{"formula": "FrTl₂In", "sg": "P2₁/m", "case": "V_{Tl}⁰ (site 2 of 2), 32-atom cell, from the pure elements", "xc": "HSE06", "remark": "doubtful: it includes the strain energy of another functional's geometry", "formation energy [eV]": 0.20}
{"formula": "YZrP₂", "sg": "R3̄m", "case": "Zrᵢ⁰, 28-atom cell, from the pure elements", "xc": "HSE06", "remark": "doubtful: it includes the strain energy of another functional's geometry", "formation energy [eV]": 5.03}
{"formula": "CaMg₂MnSe₄", "sg": "Fmmm", "case": "V_{Ca}⁰, 32-atom cell, from the pure elements", "xc": "MACE-MPA-0 (machine-learned potential)", "formation energy [eV]": 3.47}
{"formula": "ordered Sn₀.₁₂₅Ge₀.₂₅Si₀.₆₂₅", "sg": "P4̄2m", "case": "Cuᵢ⁰, 32-atom cell, from the pure elements", "xc": "SevenNet-l3i5 (machine-learned potential)", "formation energy [eV]": 1.11}
{"formula": "Pt₅NiAl₉", "sg": "P3m1", "case": "V_{Al}⁰ (site 4 of 9), 45-atom cell, from the pure elements", "xc": "PBEsol", "formation energy [eV]": 2.40}
{"formula": "Ti3Pt2NiSi3", "sg": "P3m1", "case": "neutral Pt vacancy (site 2 of 2), 36-atom cell, from the pure elements", "xc": "PBEsol", "formation energy [eV]": 3.11}
{"formula": "TiWB2", "sg": "Amm2", "case": "neutral Ti vacancy, 28-atom cell, from the pure elements", "xc": "r²SCAN", "formation energy [eV]": 5.24}
{"formula": "ScAlNb₂O₈", "sg": "Cm", "case": "Nbᵢ⁰, 36-atom cell, from the pure elements", "xc": "PBEsol", "formation energy [eV]": 2.47}
{"formula": "Zr₂TiS₆", "case": "V_{S}⁰ (next to 1 Ti and 2 Zr) in a sheet, 27-atom cell, from the pure elements", "xc": "SevenNet-l3i5 (machine-learned potential)", "formation energy [eV]": 1.72}
{"formula": "InNiSn", "sg": "F4̄3m", "case": "Sn_{In}⁰, 24-atom cell, from the pure elements", "xc": "WC", "formation energy [eV]": -0.06}
{"formula": "Ti₂RuPt₅", "sg": "Pbam", "case": "Pt_{Ru}⁰, 32-atom cell, from the pure elements", "xc": "PET-OMat-S (machine-learned potential)", "formation energy [eV]": -0.53}
{"formula": "Cd₆SSe₂Te₃", "sg": "C222", "case": "V_{Cd}⁰ (next to 2 Se and 2 Te), 24-atom cell, from the pure elements", "xc": "r²SCAN", "formation energy [eV]": 2.94}
{"formula": "Zr₂Ta₂AlC₃", "sg": "P3m1", "case": "V_{Al}⁰ (next to 6 Al and 6 Zr), 48-atom cell, from the pure elements", "xc": "HSE06", "remark": "doubtful: it includes the strain energy of another functional's geometry", "formation energy [eV]": 3.46}
{"formula": "CaPt2O4", "sg": "P42/mmc", "case": "neutral Pt-on-Ca antisite, 28-atom cell, from the pure elements", "xc": "HSE06", "remark": "doubtful: it includes the strain energy of another functional's geometry", "formation energy [eV]": 6.38}
{"formula": "TaPd₇", "sg": "C2/m", "case": "V_{Pd}⁰ (next to 10 Pd and 2 Ta), 32-atom cell, Pd-rich", "xc": "PBEsol", "formation energy [eV]": 2.06}
{"formula": "NbAu₄Ag", "sg": "P4/mmm", "case": "V_{Ag}⁰, 24-atom cell, from the pure elements", "xc": "mBEEF", "remark": "doubtful: it includes the strain energy of another functional's geometry", "formation energy [eV]": 0.68}